DFT results

With SOGGA, we obtain for CaZrP2(11-20) surface (space group R3m) (7.6-Å-thick slab) an electron affinity of 3.64 eV. Calculations on Mn at the Ti position (site 1 of 2) in CrTiHfN3 (space group Cm) (1 out of 6) with DFT (PBEsol) yield a substitution energy of 3.23 eV. With LAK, we obtain for a neutral Pt-on-Pd antisite in PtPdS4 (space group P21/c) (pure-element reservoirs, 24-atom supercell) (remark: doubtful: it includes the strain energy of another functional's geometry) a formation energy of -0.26 eV. With HSE06 hybrid DFT, we obtain for the (0001) surface of Mg6IrPd2 (space group P-3m1) (8.5 Å film) a calculated band gap of 0.00 eV. With DFT (PBEsol), we obtain for RbHgSbSe3(001) surface (space group P21/c) (4.2-Å-thick slab) a surface energy of 0.22 J/m². Calculations on orthorhombic GdVO3(001) surface (5.3-Å-thick slab) with HSE06 hybrid DFT (remark: not the ground state) yield a net magnetic moment of 1.80 μB per atom. Calculations on a neutral Rh monovacancy in Zr2MoRh (space group P4/mmm) (32-atom simulation cell) with HSE06 hybrid DFT yield a density of states within about 0.4 eV of the Fermi level of 0.664 states/eV per atom. Calculations on HgS(100) surface (space group Pmn21) (3.8-Å-thick slab) with DFT (PBEsol) yield a surface energy of 0.08 J/m². Calculations on a neutral La vacancy (13-fold site) in CaLa2Zn (space group P4mm) (32-atom cell, from the pure elements) with HSE06 hybrid DFT (remark: doubtful: it includes the strain energy of another functional's geometry) yield a formation energy of 1.62 eV. With BEEF-vdW, we obtain for As at the Se position in TaMo3S7Se (space group P3m1) (1 out of 4) a density of states within about 0.4 eV of the Fermi level of 0.315 states/eV per atom. With r2SCAN meta-GGA, we obtain for I at the Te position in TlSe-type In0.5Ga0.5Te (space group I4/mcm) (1 out of 16) a lattice constant a of 8.653 Å, a lattice constant c of 6.730 Å, a mean distance from the doped site to its 2 nearest neighbours of 2.789 Å and a change in volume per atom of 1.722 %. With SG4, we obtain for Mg5Pd(110) surface (space group P4/mmm) (9.1-Å-thick slab) a calculated band gap of 0.00 eV. With DFT (PBEsol), we obtain for the (010) surface of Ga5P4Sb (space group Cm) (3.9 Å film) a surface energy of 0.61 J/m². Calculations on Ta2WTiC4(100) surface (space group I-4m2) (6.6-Å-thick slab) with r²SCAN+SOC yield a density of states within about 0.2 eV of the Fermi level of 0.394 states/eV per atom. With DFT (PBEsol), we obtain for CdZn4S4Se (space group I-4m2) (remark: without LO-TO splitting) a highest zone-center phonon frequency of 320 cm⁻¹. With DFT-LDA, we obtain for a sheet of TiCrCl6 a largest spin moment on one atom of 2.911 μB. With DFT (PBEsol), we obtain for BaAgAlSn2 (space group C2) a density of states within about 0.4 eV of the Fermi level of 0.329 states/eV per atom. Calculations on the (010) surface of UReB4 (space group Cmmm) (4.6 Å film) with LDA+SOC yield a work function of 3.63 eV. With PBEsol+DMFT, we obtain for Rh3Pt (space group I4/mmm) a largest lasting moment of a d shell in the paramagnet of 0.159 μB and a largest instantaneous moment of a d shell of 1.317 μB. With DFT (PBEsol), we obtain for Ti2Si(100) surface (space group I4/mcm) (15.2-Å-thick slab) a work function of 3.09 eV. Calculations on BeCd2SeTe2(010) surface (space group Imm2) (6.4-Å-thick slab) with DFT (PBEsol) yield an ionization potential of 4.95 eV. With DFT-LDA, we obtain for Br substituting for S in UPS (space group P4/nmm) (25% Br) a density of states within about 0.4 eV of the Fermi level of 1.975 states/eV per atom, a spin polarisation near the Fermi level of 59.07 %, a net spin moment of the cell of 8.373 μB and a largest spin moment on one atom of 1.975 μB. With N12, we obtain for an isolated sheet of PbSnSe2 (space group R3m) (layer count 3) (remark: doubtful) a work function of 5.12 eV. With SG4, we obtain for Sc4Te4Se(110) surface (space group C2/m) (15.1-Å-thick slab) (remark: doubtful: it includes the strain energy of another functional's geometry) a surface energy of 1.00 J/m².